Calculated properties

cubic SrHfO3, at 4.5 GPa
functional: r2SCAN meta-GGA
lattice constant a: 4.085 Å
density: 7.654 g/cm³
mean distance to the nearest neighbour: 2.212 Å
mean distance from the Hf site to its 6 nearest neighbours: 2.042 Å
lab value: SrHfO3 (perovskite) at ambient pressure: density = 7.74 g/cm³ (from unit-cell volume); SrHfO3 (perovskite, Pm-3m) at ambient pressure: a = 4.08 Å (cubic perovskite cell)